DFT results

GdPt4In [F-43m] (+1.5% biaxial strain in the (001) plane) was studied in PBEsol, where its net spin moment equals 1.16 μ_B/atom.

Within LDA, Cr$_{2}$CO [R-3m, no. 166] (lattice parameters set to V$_{2}$CO values) is found to have a net spin moment of 0.48 μ_B/atom.

cubic Gd$_{2}$O$_{3}$ was studied in PBE+U, where its net spin moment equals 2.80 μ_B/atom.

Co$_{8}$RuPd [P2/m, no. 10] ((010) biaxial strain, ε = -1%) was studied in r2SCAN, where its net spin moment equals 1.58 μ_B/atom.

MnIn$_{2}$Pd$_{3}$O$_{8}$ [P-1, no. 2] was studied in r2SCAN, where its net spin moment equals 0.26 μ_B/atom.

Within PBEsol, Fe2W [P63/mmc] (remark: doubtful) is found to have a net spin moment of 0.39 μ_B/atom.

Zr$_{2}$VN$_{3}$ [I4/mmm, no. 139] (lattice parameters set to HfZr$_{2}$N$_{3}$ values) was studied in PBEsol, where its net spin moment equals 0.28 μ_B/atom.

Cs2Sb2Co2O7 [C2/m] was studied in PBE+U, where its net spin moment equals 0.00 μ_B/atom.

Within LDA, Fe$_{4}$C [Pm-3m, no. 221] (lattice parameters set to Fe$_{4}$N values) (remark: doubtful) is found to have a net spin moment of 0.97 μ_B/atom.

Within revPBE, beta-MnO2 [P42/mnm] (+2% uniaxial strain along [001], other dimensions held) is found to have a net spin moment of 0.00 μ_B/atom.

MnIr$_{3}$N [Pm-3m, no. 221] was studied in PW91 (remark: not the ground state), where its net spin moment equals 0.94 μ_B/atom.

Within RPBE, rock-salt MnO [Fm-3m] (remark: not the ground state) is found to have a net spin moment of 2.45 μ_B/atom.

Ni$_{2}$Pt$_{3}$Fe$_{5}$ [P4/mmm, no. 123] ((100) biaxial strain, ε = -3%) was studied in revPBE, where its net spin moment equals 1.63 μ_B/atom.

MnMgTe$_{2}$ [P-4m2, no. 115] (ε_[001] = +2.4%, uniaxial) was studied in LDA, where its net spin moment equals 0.00 μ_B/atom.

Within PBEsol, Al$_{2}$TiLa$_{3}$O$_{9}$ [Cmmm, no. 65] is found to have a net spin moment of 0.06 μ_B/atom.

AlCuCo [F-43m, no. 216] (biaxially strained by +1.5% in the (111) plane, cell otherwise fixed) was studied in PBEsol, where its net spin moment equals 0.28 μ_B/atom.

Ga$_{2}$FeTe$_{4}$ [P-42m, no. 111] (biaxially strained by +2% in the (001) plane, cell otherwise fixed) was studied in LDA, where its net spin moment equals 0.00 μ_B/atom.

Within PBEsol, Pr2O3 [P-3m1] is found to have a net spin moment of 0.80 μ_B/atom.

Ru$_{3}$PrB$_{2}$ [P6/mmm, no. 191] was studied in PBEsol, where its net spin moment equals 0.21 μ_B/atom.

Within PBEsol, TiCrN2 [Fd-3m] is found to have a net spin moment of 0.51 μ_B/atom.

Within r2SCAN, Pt$_{7}$Co$_{6}$Fe [P4/mmm, no. 123] is found to have a net spin moment of 1.31 μ_B/atom.

Within PBEsol, Fe3Co4Ni5 [Pmm2] (+3.6% shear strain between [001] and [010]) is found to have a net spin moment of 1.45 μ_B/atom.

Mn2SeTe [R-3m] (+3.6% shear strain between [11-20] and [1-100]) was studied in PBEsol, where its net spin moment equals 0.00 μ_B/atom.

Within PBE+U, CaLa2VO6 [R-3] is found to have a net spin moment of 0.10 μ_B/atom.